Calculated properties

compound & symmetry & method & remark & formation energy referenced to the P4mm phases of Cd$_{2}$Sn$_{2}$Se$_{3}$Te and Cd$_{2}$Sn$_{2}$S$_{3}$Te [meV per atom] \\
\hline
tetragonal Sn$_{2}$Cd$_{2}$SeS$_{2}$Te & P4mm, tetragonal & LDA & doubtful: it includes the strain energy of another functional's geometry & 16.96 \\